Simulation summary

r²SCAN run on LaPdGaAl (space group R3m) finished: E_form = -0.8 eV per atom